{"compound": "Cu", "space_group": "Fm-3m", "system": "Mo-Mo pair (Mo on Cu's site), 108-site supercell", "method": "r2SCAN", "remark": "this method missed its lab check on indium's pairs in Cu and Ag; the interaction reaches far, so further shells and periodic images may matter", "E_bind for the most energetically favourable geometry found (positive if bound) [eV]": 1.133}
{"compound": "Mo (molybdenum)", "space_group": "Im-3m, No. 229", "system": "Cl_Mo-H_i pair, 108-site cell, d_pair = 3.29 Å, 1 host neighbor in common, CN(H–Mo) = 4", "method": "RPBE on rescaled r2SCAN geometries", "remark": "not checked against measurements", "E_bind (> 0 attractive, < 0 repulsive) [eV]": 0.035}